Task: estimate the PBE result for the (11-20) surface of RbAuTe in P63/mmc.
Answer: ionisation energy 4.0 eV

Task: estimate the r²SCAN+rVV10 result for BaCuP in P63/mmc.
Answer: net spin moment 0.0 Bohr magnetons per atom